DFT results

Task: estimate the r²SCAN result for Au1 V1 Zr2 in P4/mmm, no. 123.
Answer: density of states at the Fermi level with spin-orbit coupling 0.70 per eV per atom

Task: estimate the r²SCAN result for Fe1 Hf2 Ni1 in P4/mmm, no. 123.
Answer: density of states at the Fermi level with spin-orbit coupling 0.66 per eV per atom and cohesive energy including spin-orbit coupling 5.59 eV atom⁻¹

Q: What does r²SCAN give for Co2 Ti3 W1 in P4/mmm, no. 123?
A: The density of states at the Fermi level with spin-orbit coupling is 0.73 per eV per atom and the cohesive energy including spin-orbit coupling is 5.36 eV atom⁻¹.

Q: What does r²SCAN give for B2 Os1 Pu1 in Pnma, no. 62?
A: The density of states at the Fermi level with spin-orbit coupling is 0.38 per eV per atom.